- Ta$_2$Pd$_9$Au (space group P4/mmm), neutral Pd$_{Ta}$ center, 24-atom supercell: vdW-DF-C09 electronic density of states near the Fermi level (within about 0.4 eV) 0.684 states/eV per atom